Simulation summary

Within PBE+D3(BJ), the (11-20) facet of Cs2SnF6 (P-3m1, No. 164) (12.6 Å film) is found to have a VBM depth below vacuum of 7.62 eV.
Within GGA-PBE, the (11-20) facet of MgCd2Te3 (P3m1, No. 156) (7.0 Å film) is found to have a VBM depth below vacuum of 5.42 eV.
The (110) surface of CuBS2 (I-42d) (7.0 Å film) was studied in HSE, where its VBM depth below vacuum equals 6.19 eV.
The (010) facet of TaNbAsP (Pc, No. 7) (9.6 Å film) was studied in r²SCAN, where its VBM depth below vacuum equals 4.20 eV.